DFT results

r2SCAN gives CsKCl2 (space group P4/mmm) (remark: doubtful: the cell and its end members may not have kept one structure) a mixing energy relative to CsCl and KCl in the Pm-3m structure of 39.50 meV/atom.